DFT results

Q: What does DD-r²SCANH with spin-orbit coupling give for calcium metatantalate [Pnma]?
A: The calculated bandgap energy is 5.97 eV.
Experiment gives CaTa2O6 (phase not stated) a band gap of 4.0 eV.

Task: estimate the DFT (PBEsol) result for TiPtZn$_2$ [Fm$\bar{3}$m] (wavelength: 300, thickness: 10).
Answer: lowest plasma energy ħω_p over all polarisations 2.77 eV, ratio of the two largest principal plasma energies (smaller/larger) 1, spectral reflectance at 300 nm 50 %, plasmonic quality factor −ε$_1$/ε$_2$ at 300 nm 0.0255, lightness L* 78 and red–green coordinate a* -4

Q: What does DFT (r2SCAN) give for the Lu$_2$HgO$_4$ (100) surface [C2/m]?
A: The E$_{vac}$ − E$_{VBM}$ is 6.42 eV.

Q: What does DFT (r2SCAN) give for LaNiSi$_2$ [Cmcm]?
A: The atomic volume is 18.0 Å³ per atom.

Q: What does r²SCAN, with independent particles give for Y$_2$Ir$_2$Zn [Immm]?
A: The thin-film extinction coefficient (k) at λ = 248 nm is 2.14 and the film n at 248 nm is 1.63.

Task: estimate the r²SCAN+U result for CuTi$_2$O$_5$ [C2/c].
Answer: maximum local magnetic moment 0.71 μB, net magnetization 0.00 T and ferromagnetic stabilization energy relative to the lowest competing magnetic order -13 meV per magnetic atom

Task: estimate the DFT (r2SCAN) result for Ca2BeSi2O7 [P-421m].
Answer: calculated density 3.12 g/cm^3, energy above the lowest-energy combination of other phases -11 meV per atom and atomisation energy per atom 6.34 eV per atom
As measured, it has a density of 3.113 g/cm³ (gugiaite, X-ray density).

Q: What does an independent-particle absorption spectrum (r²SCAN+rVV10, shifted to HSE06's gap) give for Cs$_2$Mg$_2$Te$_3$ [C2/m]?
A: The calculated absorption onset relative to the band gap is 0.73 eV, the birefringence at a wavelength of 589 nm is 0.025 and the refractive index at 589 nm is 2.28.

Q: What does r²SCAN, harmonic give for Sc$_3$Ni$_2$ [I4/mmm]?
A: The minimum optical phonon frequency at q = 0 (r2SCAN, imaginary given as negative) is 99 cm^-1, the highest q = 0 phonon frequency from the analytic part of the r2SCAN dynamical matrix is 255 cm^-1, the lowest cell-doubling phonon frequency (r2SCAN, negative if imaginary) is 49 cm^-1, the frequency of the most unstable phonon mode from r2SCAN (negative, or 0 if all modes are stable) is 0 cm^-1, the highest lattice vibrational frequency from the r2SCAN meta-GGA is 271 cm^-1 and the first moment of the normalized r2SCAN phonon density of states is 152 cm^-1.

Task: estimate the hybrid DFT (HSE06) result for lithium orthoplumbate [Cmcm].
Answer: calculated direct gap E$_g$^dir 3.00 eV

Q: What does r²SCAN+rVV10 give for Al2SiTe [Pna21]?
A: The E$_f$ is -0.17 eV per atom.

Q: What does DFT (r2SCAN) give for manganese(II) aluminate [Imma]?
A: The maximum local magnetic moment is 4.09 μB, the net magnetization is 0.00 T and the ferromagnetic stabilization energy relative to the lowest competing magnetic order is -80 meV per magnetic atom.
Experimentally, MnAl2O4 (spinel, Fd-3m) has an ordered moment of 3.7 μB (for Mn, neutron diffraction).

Task: estimate the G0W0@HSE06 result for ZnFe(CO3)2 [R-3] (start: HSE06).
Answer: bandgap from single-shot GW on top of HSE06 5.25 eV, smallest same-spin direct gap from G0W0 on top of HSE06 5.29 eV, spin splitting of the conduction band edge (HSE06+G0W0) 0.00 eV and valence band edge spin splitting (HSE06+G0W0) 0.00 eV

Task: estimate the Meep, on r²SCAN+rVV10 result for Ge$_5$SbTe$_7$ [Cm].
Answer: wire-grid polarizer extinction ratio at 248 nm 17.6 dB and wire grid polarizer transmission (248 nm) 47 %

Q: What does hybrid DFT (HSE06) give for MgZnTi$_2$O$_6$ [R3]?
A: The a-axis lattice thermal conductivity at 300 K (BTE, HSE06) is 6.24 W/m·K, the lattice thermal conductivity κ$_b$ at 300 K from HSE06 BTE calculations is 6.24 W/m·K, the lattice thermal conductivity along the c axis at 300 K (BTE, HSE06) is 5.30 W/m·K, the phonon mean free path at 50% cumulative lattice thermal conductivity at 300 K (BTE, HSE06) is 43.8 nm, the Tr(κ$_L$)/3 of the isotope-pure crystal at 300 K from the phonon Boltzmann equation with HSE06 is 5.98 W/m·K and the τ$_{4ph}$⁻¹/τ$_{tot}$⁻¹ for heat-carrying phonons at T = 300 K (HSE06, Boltzmann equation) is 11.0 %.

Q: What does r²SCAN+rVV10 give for Li3SbO4 [P2/c]?
A: The bulk modulus B$_0$ is 101 GPa.

Q: What does hybrid DFT (HSE06) give for LiSi$_2$N$_3$ [Cmc2$_1$] (remark: without LO-TO splitting)?
A: The top zone-centre optical mode is 1088 cm^-1.

Task: estimate the hybrid DFT (HSE06) result for NiHfCl$_6$ [P$\bar{3}$1c].
Answer: calculated bandgap energy 4.59 eV

Task: estimate the r²SCAN+rVV10 result for MgHgTeSe [R3m].
Answer: r2SCAN-BTE κ$_l$ ∥ a at 300 K 1.93 W/m·K, b-axis lattice thermal conductivity at 300 K from the Boltzmann transport equation with r2SCAN 1.93 W/m·K, c-axis phonon thermal conductivity κ$_{ph}$ at T = 300 K (Boltzmann transport equation, r²SCAN meta-GGA) 0.91 W/m·K, phonon mean free path at 50% cumulative lattice thermal conductivity at 300 K (BTE, r2SCAN) 10.9 nm, isotopically pure average lattice thermal conductivity at 300 K (r2SCAN, BTE) 1.62 W/m·K and relative weight of four-phonon processes in the scattering of heat-conducting phonons at 300 K (r2SCAN Boltzmann transport) 35.8 %

Q: What does r²SCAN, with independent particles give for LiNpRh$_2$ [Fm$\bar{3}$m]?
A: The thin-film extinction coefficient (k) at λ = 365 nm is 2.89 and the film n at 365 nm is 2.69.

Q: What does Meep, on r²SCAN give for AuTlSb [Pna2$_1$]?
A: The wire-grid polarizer extinction ratio at 365 nm is 28.2 dB and the wire grid polarizer transmission (365 nm) is 70 %.

Q: What does hybrid DFT (HSE06) give for InGeTe$_3$ [R$\bar{3}$]?
A: The calculated direct gap E$_g$^dir is 1.28 eV.

Task: estimate the DFT (r2SCAN) result for DyGa3 [R-3m].
Answer: calculated density 8.17 g/cm^3, energy above the lowest-energy combination of other phases 10 meV per atom and DOS at E$_F$ 0.27 per eV per atom

Task: estimate the r²SCAN+rVV10 result for the (331) surface of Ba2ZnMoO6 [Fm-3m] (remark: may be polar).
Answer: surface energy γ 1.27 J/m²

Task: estimate the DFT (r2SCAN) result for Ni5Al6 [Immm].
Answer: bulk modulus B$_0$ 158 GPa

Q: What does DFT (r2SCAN) give for Mg3TaIr4 [P4/mmm]?
A: The E$_f$ is -0.63 eV per atom.

Task: estimate the r²SCAN+rVV10 result for GeAsSe [Pnna].
Answer: static relative permittivity 10.8

Task: estimate the DFT (r2SCAN) result for Ag$_6$ScF$_{12}$ [R$\bar{3}$].
Answer: calculated density 5.46 g/cm^3, energy above the lowest-energy combination of other phases 9 meV per atom and atomisation energy per atom 3.56 eV per atom

Task: estimate the hybrid DFT (HSE06) result for CaLu$_2$O$_4$ [Pnma].
Answer: calculated bandgap energy 5.35 eV

Q: What does DFT (r2SCAN) give for Gd2Mo4O15 [P-1]?
A: The bulk modulus B$_0$ is 63 GPa.

Task: estimate the r²SCANh result for Ga$_2$Si$_3$O$_8$ [P$\bar{1}$] (without spin polarization).
Answer: E$_f$ -2.57 eV per atom

Task: estimate the r²SCAN+rVV10 result for the BiInSe$_3$ (01$\bar{1}$8) surface [R3m].
Answer: surface energy γ 0.41 J/m²